Compound & Symmetry & Theory & Remark & Mixing enthalpy with respect to R-3m CsIBr2 and R-3m RbIBr2 [meV/atom] \\
\hline
Rb2CsI3Br6 & C2/m & r²SCAN+D3(BJ) & doubtful: it includes the strain energy of another functional's geometry & 0.466 \\